We ran PBEsol on a niobium-for-vanadium substitution in D022 VPd3 (1 out of 8) (remark: doubtful) and found that its energy of substitution is -0.78 eV.
We ran HSE06 on the (010) surface of Mg3SSe2 (space group Immm) (10.7 Å film) and found that its γ_surf is 0.36 J m-2.
When the (110) surface of YZn4Ga2 (space group Cmmm, No. 65) (film thickness 11.6 Å) is calculated with PBEsol, the γ_surf is 1.26 J m-2.
When the (11-20) surface of ScVB4 (space group P6/mmm, No. 191) (film thickness 6.0 Å) is calculated with HSE06, the D(E) averaged from about 0.2 eV below to about 0.2 eV above E_F is 0.292 states/eV per atom.
When neutral titanium on the hafnium site in HfTiN (space group P3m1, No. 156) (27-atom supercell, elemental reference states) is calculated with r2SCAN+SOC (remark: doubtful: it includes the strain energy of another functional's geometry), the E_f is -0.13 eV.
We ran HSE06 on the (100) surface of MgZrSn (space group P4/nmm, No. 129) (film thickness 10.2 Å) and found that its D(E) averaged from about 0.2 eV below to about 0.2 eV above E_F is 0.481 states/eV per atom.
When the (11-20) surface of ordered Mg0.5Hg0.5S (space group R-3m, No. 166) (film thickness 5.9 Å) is calculated with TASK, the electron affinity χ is 2.80 eV.
We ran PBEsol+D3(BJ) on an ultrathin sheet of InGeS3 (space group P-31m, No. 162) (1 ML) and found that its ionization potential (IP) is 6.31 eV.
We ran r2SCAN on a copper-for-zinc substitution (site 3 of 3) in MgZn3Se3Te (space group R3m, No. 160) (1 out of 12) (remark: doubtful: the moment doesn't fit the electron count, so bands are partly filled on this k-mesh) and found that its total spin magnetic moment of the cell is 0.556 μ_B and its maximum spin magnetic moment on a single atom is 0.138 μ_B.
When a neutral phosphorus monovacancy (next to 1 Al and 3 In) in In5Al3P3As5 (space group Pm, No. 6) (32-atom supercell, elemental reference states) is calculated with PET-OMat-S+D3(BJ) (machine-learned potential), the E_f is 2.29 eV.
When CeMnNi4 (space group F-43m) is calculated with PBEsol, the D(E) averaged from about 0.4 eV below to about 0.4 eV above E_F is 1.007 states/eV per atom, the spin polarisation of the electronic states near the Fermi level is -37.08 % and the maximum spin magnetic moment on a single atom is 3.794 μ_B.
We ran HSE06 on K3F2Br (space group Immm, No. 71) and found that its formation energy per atom is -2.48 eV/atom.
We ran r2SCAN on the (100) surface of In4AlAsSb4 (space group Imm2, No. 44) (film thickness 9.0 Å) and found that its computed energy gap is 0.96 eV.
We ran vdW-DF2 on Cu4Zn2Si2TeSe7 (space group P1, No. 1) (dopants close together) (remark: doubtful: it includes the strain energy of another functional's geometry) and found that its defect–defect interaction energy (negative if attractive) is 0.127 eV.
When a hafnium-for-gold substitution in TiAu4 (space group I4/m, No. 87) (Hf doping level: 25%) is calculated with WC, the D(E) averaged from about 0.4 eV below to about 0.4 eV above E_F is 0.771 states/eV per atom.
We ran r2SCAN on the (001) surface of Pt2Pd5 (space group C2/m) (18.2 Å film) and found that its γ_surf is 1.83 J m-2.
When P substituting for S (site 2 of 5) in Sn3Ge2S5Se5 (space group P1) (1 in 10) is calculated with optB88-vdW (remark: doubtful: it includes the strain energy of another functional's geometry), the energy of substitution is 1.81 eV.
We ran PBEsol on the (100) surface of ScIn3GaN5 (space group Imm2, No. 44) (film thickness 6.9 Å) (remark: doubtful: the cells may differ in a second way, such as a distortion that only some of them made, so their differences needn't come from the stated change) and found that its ionization potential (IP) is 5.04 eV.
We ran PBEsol on the (100) surface of GdPt2Ge2 (space group P4/nmm, No. 129) (film thickness 6.4 Å) and found that its magnetization M is 1.42 μ_B/atom.
When a gold-for-zinc substitution (9-fold site) in Ba2Zn2Al (space group C2/m, No. 12) (1 out of 12) is calculated with PBEsol, the energy of substitution is -1.12 eV.
When neutral tin on the selenium site in ordered SnSe0.25Te0.75 (space group P2/c, No. 13) (32-atom supercell, elemental reference states) is calculated with vdW-DF-cx (remark: doubtful: it includes the strain energy of another functional's geometry), the E_f is 1.54 eV.
When the (10-10) surface of Li3CeBi2 (space group P-3m1, No. 164) (film thickness 12.1 Å) is calculated with SCAN+rVV10, the electron affinity χ is 3.78 eV.
We ran r2SCAN+D3(BJ) on RbLiWO4 (space group I-4, No. 82) and found that its electron effective mass is 0.71 m_e.
We ran vdW-DF3-opt2 on a film with its surfaces parallel to the (100) planes of La2IrGe (≈11-Å-thick layer with the outermost La substituted by Sc, indices in the ordered crystal's lattice basis) and found that its D(E) averaged from about 0.2 eV below to about 0.2 eV above E_F is 1.103 states/eV per atom.